Calculated properties

When the point defect Co_{Y} in Al3YN4 (space group No. 8) (an ordered alloy, in the growth that favours it most, with chemical potentials relative to the elements of 0 eV for Co and -2.89 eV for Y) is calculated with r2SCAN with HSE06 band edges (remark: the host itself is unstable; the chemical potentials are unsure; the defect may not keep this charge in a larger cell; an unsure finite-size correction; not checked against measurements), the formation energy with Fermi level at valence band top (charge +3) is -1.41 eV.

When Sb on Si's site in beta-Si3N4 (space group P63/m) (charge 0, spin 1/2, about Cs symmetry, nucleus: Si with 4 N at 1.67 to 1.74 Å, 3.07 Å from the atom with the most spin, mean of 2 alike) is calculated with PBEsol on HSE06 geometries (remark: this charge is never the stable one), the net spin on the atom (in its Voronoi cell) is 0.017 electrons.

When an isolated neutral Ar–Lu atom pair (lowest electronic state found) is calculated with scalar-relativistic r2SCAN, the energy of the next electron configuration found above the lowest (1.3 Å apart) is 0.79 eV, the energy of the next electron configuration found above the lowest (1.4 Å apart) is 0.55 eV, the energy of the next electron configuration found above the lowest (1.5 Å apart) is 0.38 eV, the energy of the next electron configuration found above the lowest (1.6 Å apart) is 0.28 eV, the energy of the next electron configuration found above the lowest (1.8 Å apart) is 0.18 eV and the energy of the next electron configuration found above the lowest (2 Å apart) is 0.12 eV.

We ran r2SCAN+rVV10 on an unsupported 6-cation-layer Hf0.5Zr0.5O2 (-111) slab cleaved from the monoclinic P21/c phase (Hf and Zr in alternate planes, bare, doped with 2 Gd for Hf and 1 O vacancy per 44 Å² cell, dopants in the middle layers) (remark: not checked against measurements) and found that its solution energy (taking up bixbyite Gd2O3 and giving off monoclinic HfO2) is 0.733 eV per Gd and its magnitude of the change on doping in the vacuum-level step is 0.49 eV.

When the etch step HBr(g) → Br (on 1 Hf) + H (on 1 O) (HBr splitting its H-Br bond, starting over Hf and O) on hydroxylated monoclinic HfO2 (001) slab, 7.6 bridging OH per nm² (1.06 nm² cell) is calculated with HSE06-D3(BJ)//r2SCAN+rVV10 (remark: not checked against measurements), the reaction energy (from the separated reactants to the product) is -1.76 eV.

We ran HSE06 on r2SCAN+rVV10 geometries on a freestanding anatase (I41/amd) TiO2 (112) slab with 6 cation layers (in-plane lattice relaxed, with areas as cut, bare) (remark: not checked against measurements; the k-mesh can miss a band edge) and found that its electron affinity (from the bulk band edge, mean of both faces) is 5.30 eV.

We ran r2SCAN with HSE06 band edges on the point defect Be_{B} in Al7BN8 (space group No. 8) (an ordered alloy) (remark: a further charge may be stable; this method missed its lab check) and found that its highest stable charge is 0.00 e and its lowest stable charge is -1 e.

We ran GGA-PBEsol on Li/P co-substituted wurtzite GaN with cation-site fractions of 8.33% Li and 8.33% P (stress-free, one quasi-random Ga40Li4P4N48 cell) (remark: not checked against measurements) and found that its longitudinal sound speed along c at open circuit is 7.37 km/s.

When MoN(CO)2 on Mo(110) is calculated with optB88-vdW//rev-vdW-DF2 (remark: the same calculation in rev-vdW-DF2 missed its lab check), the formation energy (against Mo(s), CH4(g), H2O(g), NH3(g) and H2(g)) is 0.68 eV.

We ran DD-PBE0 on substitutional F on the O site in amorphous Ga-Zn-O (Ga:Zn = 1:2) (at an O site originally bonded to Ga at 1.85 Å, Zn at 1.97 Å, Zn at 2.02 Å, Zn at 2.12 Å) (remark: a learned potential made the glass; not checked against measurements; one site in one model) and found that its transition level below conduction band (+1/-1) is 0.30 eV.

We ran ωB97X-D3(BJ) on gaseous Co(NO)⁺ (doublet, cation of: nitrosylcobalt) and found that its zero-point energy is 0.175 eV.

We ran RPBE on rescaled r2SCAN geometries on a freestanding 0.38-nm-thick (100)-oriented thin film of rhodium (space group No. 225) (2 atomic layers) (remark: not checked against measurements) and found that its excess energy over the bulk crystal (0 K) is 0.988 eV/atom and its excess energy per nominal surface area (0 K) is 2.13 J/m².